Within r²SCAN, CaP2S6 in C2/c, no. 15 is found to have an average QTAIM charge of Ca of 1.57 e, an average QTAIM charge of P of 1.65 e and an average QTAIM charge of S of -0.81 e.

Within r2SCAN+rVV10, C32H26N2O2S4 in P-1, no. 2 is found to have an elastic modulus c44 of 5.3 GPa, an elastic modulus c55 of 6.2 GPa, an elastic modulus c66 of 6.4 GPa, an elastic modulus c14 of -1.0 GPa, an elastic modulus c15 of 1.4 GPa and an elastic modulus c16 of -4.7 GPa.

Within r2SCAN+U, La2MnSbO7 in Imma, no. 74 is found to have a magnetic moment per atom of 0.36 μB per atom.

SrCuZnGa2 in I-4m2, no. 119 was studied in r²SCAN, where its Ga 4p electron count per atom (filled states) equals 2.9 and its DOS-weighted average of E − EF over occupied Ga 4p states equals -2.32 eV.